Calculated properties

Co₂₁Sn₂B₆ [#225] by r2SCAN -> net moment 0.92 μB per atom [lab value: saturation moment per atom = 0.514 μB (tau (Cr23C6 type), per Co atom, extrapolated to 0 K and infinite field)]
V₇O₁₃ [#2] by r²SCAN+U -> net moment 0.45 μB per atom
RbBiO₂ [#15] by r2SCAN -> net moment 0.00 μB per atom
MgSn₂O₅ [#15] by r2SCAN -> net moment 0.00 μB per atom